Calculated properties

MoRe3C2 (space group P-6m2) was studied in r²SCAN, where its G-modulus equals 258.5 GPa and its modulus of elasticity equals 637 GPa.

Within r²SCAN+U, NaMn2ScO4 (space group R-3m) is found to have a G-modulus of 48 GPa and a modulus of elasticity of 125 GPa.

LiCuFeAlO4 (space group P3m1) was studied in r²SCAN+U, where its G-modulus equals 72 GPa and its modulus of elasticity equals 186 GPa.

Within r²SCAN, Zn3(PO4)2 (space group P21/c) is found to have a G-modulus of 46 GPa and a modulus of elasticity of 117 GPa.

TiMnH (space group Pmma) was studied in r²SCAN, where its G-modulus equals 79 GPa and its modulus of elasticity equals 190 GPa.

Ag2Cu3O6 (space group P-1) was studied in r²SCAN, where its G-modulus equals 19 GPa and its modulus of elasticity equals 52 GPa.

Within r²SCAN, VNiSb (space group P63/mmc) is found to have a G-modulus of 56 GPa and a modulus of elasticity of 148 GPa.

Within r²SCAN, Nb2O3 (space group P4/m) is found to have a G-modulus of 95 GPa and a modulus of elasticity of 250 GPa.

Within r²SCAN, Fe2TiSi (space group Fm-3m) is found to have a G-modulus of 171 GPa and a modulus of elasticity of 419 GPa.

MnPd8 (space group I4/mmm) was studied in r²SCAN, where its G-modulus equals 63 GPa and its modulus of elasticity equals 169 GPa.

Fe2Pd3CuAl6 (space group P-3m1) was studied in r²SCAN, where its G-modulus equals 67 GPa and its modulus of elasticity equals 174 GPa.

Fe2GaVO6 (space group R3) was studied in r²SCAN+U, where its G-modulus equals 84 GPa and its modulus of elasticity equals 224 GPa.

Within r²SCAN, ZrIBr (space group P31m) is found to have a G-modulus of 10 GPa and a modulus of elasticity of 25 GPa.

YCu (space group Cmcm) was studied in r²SCAN, where its G-modulus equals 16 GPa and its modulus of elasticity equals 46 GPa.

Y2IrGe2 (space group C2/m) was studied in r²SCAN, where its G-modulus equals 58 GPa and its modulus of elasticity equals 148 GPa.

BaPd2Al2 (space group I4/mmm) was studied in r²SCAN, where its G-modulus equals 20 GPa and its modulus of elasticity equals 54 GPa.

BaCa2MnPHF4 (space group P4/nmm) was studied in r²SCAN, where its G-modulus equals 38 GPa and its modulus of elasticity equals 96 GPa.

Co7Al (space group Im-3m) was studied in r²SCAN, where its G-modulus equals 106 GPa and its modulus of elasticity equals 269 GPa.

Within GGA-PBEsol, SrCrC2 (space group P63/mmc) is found to have a G-modulus of 96 GPa and a modulus of elasticity of 231 GPa.

Li2Al2CrO5 (space group C2/m) was studied in r²SCAN+U, where its G-modulus equals 97 GPa and its modulus of elasticity equals 236 GPa.

Al2O3 (space group P4/m) was studied in r²SCAN, where its G-modulus equals 66 GPa and its modulus of elasticity equals 172 GPa. Experiment gives Al2O3 (R-3c) a Young's modulus of 380 GPa (FP fiber). Experiment gives Al2O3 (phase not stated) a shear modulus of 162 GPa.

LiBaBi (space group P63/mmc) was studied in r²SCAN+rVV10, where its G-modulus equals 24.2 GPa and its modulus of elasticity equals 57.4 GPa.

Li2BeO2 (space group P42/nmc) was studied in r²SCAN, where its G-modulus equals 82 GPa and its modulus of elasticity equals 199 GPa.

Within r²SCAN, FeInReO6 (space group P-421m) is found to have a G-modulus of 79 GPa and a modulus of elasticity of 209 GPa.

Within r²SCAN, K2Cu4Co2S5 (space group I4/mmm) is found to have a G-modulus of 25 GPa and a modulus of elasticity of 64 GPa.

GaTaO4 (space group I41/a) was studied in r²SCAN, where its G-modulus equals 90.3 GPa and its modulus of elasticity equals 242 GPa.

Within r²SCAN, Co3NiAlSi3 (space group P1) is found to have a G-modulus of 123 GPa and a modulus of elasticity of 313 GPa.

Ti3W5Ru2 (space group P4/mmm) was studied in r²SCAN, where its G-modulus equals 124 GPa and its modulus of elasticity equals 321 GPa.

ZrOSe (space group P213) was studied in r²SCAN+rVV10, where its G-modulus equals 56 GPa and its modulus of elasticity equals 147 GPa.

PbGe3TeSe3 (space group Pm-3m) was studied in r²SCAN+rVV10, where its G-modulus equals 41 GPa and its modulus of elasticity equals 100 GPa.

Within GGA-PBEsol, Zr2TiMo4CrN3 (space group P4/mmm) is found to have a G-modulus of 136 GPa and a modulus of elasticity of 349 GPa.

Nb2NiPd9 (space group I4/mmm) was studied in GGA-PBEsol, where its G-modulus equals 86 GPa and its modulus of elasticity equals 229 GPa.